First-principles data

[a learned potential] a-Si-Mg-O-N (cation ratio Si:Mg = 86:14, N/(N+O) = 0.17): density ρ = 2.468 g cm⁻³, atomic number density = 74.160 atoms/nm³, mean cation co-ordination number = 4.062
[a learned potential] a-Ga–As–Se–S (5 at.% Ga, 50 at.% As, 23.4 at.% Se and 21.6 at.% S): density ρ = 3.991 g cm⁻³, atomic number density = 36.225 atoms/nm³, ⟨CN⟩ = 2.626
[r²SCAN+rVV10] amorphous Hf66Al34 oxide (remark: a learned potential made the glass): density ρ = 7.755 g cm⁻³, E-modulus = 154.758 GPa, mean number of nearest neighbours around a cation = 5.839, average distance between bonded atoms = 2.026 Å, energy of formation = -3.563 eV atom⁻¹
[a learned potential] amorphous Ge14Ga12Se74: density ρ = 4.181 g cm⁻³, atomic number density = 32.711 atoms/nm³, ⟨CN⟩ = 2.579
[r²SCAN+rVV10] a-SnZnWOx (Sn:Zn:W = 65:22:13) (remark: a learned potential made the glass): density ρ = 6.51 g cm⁻³
[a learned potential] a-Sb–Se (16 at.% Sb and 84 at.% Se): density ρ = 4.607 g cm⁻³, atomic number density = 32.326 atoms/nm³
[r²SCAN+rVV10] a-Ge–Sb–Se (11 at.% Ge, 30 at.% Sb and 59 at.% Se) (remark: a learned potential made the glass): density ρ = 4.899 g cm⁻³, E-modulus = 17.959 GPa, CN_avg = 2.553, average distance between bonded atoms = 2.568 Å, energy of formation = -0.178 eV atom⁻¹
[r²SCAN+rVV10] amorphous Y63Sc21Zr9Hf7 oxynitride with 25% N (remark: a learned potential made the glass): density ρ = 5.21 g cm⁻³
[r²SCAN+rVV10] amorphous Sn75Mg16Zn9 oxide (remark: a learned potential made the glass): density ρ = 6.097 g cm⁻³, E-modulus = 125.592 GPa, mean number of nearest neighbours around a cation = 5.606, average distance between bonded atoms = 2.059 Å, energy of formation = -1.879 eV atom⁻¹
[r2SCAN] amorphous Co–Fe–Ge–B alloy (52 at.% Co, 18 at.% Fe, 13 at.% Ge and 17 at.% B) (remark: a learned potential made the glass): density ρ = 8.097 g cm⁻³, CN_avg = 11.85, average distance between bonded atoms = 2.454 Å, energy of formation = 0.031 eV atom⁻¹
[r²SCAN+rVV10] a-HfBaZrOx (Hf:Ba:Zr = 66:23:11) (remark: a learned potential made the glass): density ρ = 7.701 g cm⁻³, E-modulus = 97.886 GPa, mean number of nearest neighbours around a cation = 6.440, average distance between bonded atoms = 2.295 Å, energy of formation = -3.627 eV atom⁻¹
[r²SCAN+rVV10] amorphous Al55Si45 oxynitride with 6% N (remark: a learned potential made the glass): density ρ = 2.70 g cm⁻³
[r²SCAN+rVV10] a-Ge–Sb–Se (9 at.% Ge, 17 at.% Sb and 74 at.% Se) (remark: a learned potential made the glass): density ρ = 4.63 g cm⁻³
[r²SCAN+rVV10] amorphous aluminum silicon zirconium oxide (Si/(Al+Si+Zr) = 0.14, Zr/(Al+Si+Zr) = 0.06) (remark: a learned potential made the glass): density ρ = 3.25 g cm⁻³
[r2SCAN] amorphous Co66Ta18Al16 (remark: a learned potential made the glass): density ρ = 10.035 g cm⁻³, CN_avg = 12.505, average distance between bonded atoms = 2.614 Å, energy of formation = -0.042 eV atom⁻¹
[r²SCAN+rVV10] amorphous Sb45Te55 (remark: a learned potential made the glass): density ρ = 5.880 g cm⁻³, E-modulus = 21.036 GPa, CN_avg = 2.673, average distance between bonded atoms = 2.897 Å, energy of formation = 0.011 eV atom⁻¹
[r²SCAN+rVV10] a-Ge–S (38 at.% Ge and 62 at.% S) (remark: a learned potential made the glass): density ρ = 3.00 g cm⁻³
[r²SCAN+rVV10] a-InAlSiSnOx (In:Al:Si:Sn = 38:23:20:19) (remark: a learned potential made the glass): density ρ = 5.245 g cm⁻³, E-modulus = 107.624 GPa, mean number of nearest neighbours around a cation = 5.164, average distance between bonded atoms = 1.987 Å, energy of formation = -2.326 eV atom⁻¹
[r²SCAN+rVV10] a-InSiWOx (In:Si:W = 73:14:13) (remark: a learned potential made the glass): density ρ = 6.38 g cm⁻³
[r²SCAN+rVV10] a-BiTiAlTeOx (Bi:Ti:Al:Te = 35:24:10:31) (remark: a learned potential made the glass): density ρ = 6.123 g cm⁻³, E-modulus = 54.119 GPa, mean number of nearest neighbours around a cation = 4.907, average distance between bonded atoms = 2.084 Å, energy of formation = -1.946 eV atom⁻¹
[r²SCAN+rVV10] a-AlZrTaOx (Al:Zr:Ta = 56:39:5) (remark: a learned potential made the glass): density ρ = 4.61 g cm⁻³
[r²SCAN+rVV10] a-In-Ga-Zn-O (cation ratio In:Ga:Zn = 40:32:28) (remark: a learned potential made the glass): density ρ = 6.146 g cm⁻³, E-modulus = 106.861 GPa, mean number of nearest neighbours around a cation = 4.928, average distance between bonded atoms = 2.044 Å, energy of formation = -1.804 eV atom⁻¹
[r2SCAN] amorphous Ta70C30 (remark: a learned potential made the glass): density ρ = 14.8 g cm⁻³
[r²SCAN+rVV10] a-HfSiLaOx (Hf:Si:La = 52:32:16) (remark: a learned potential made the glass): density ρ = 6.64 g cm⁻³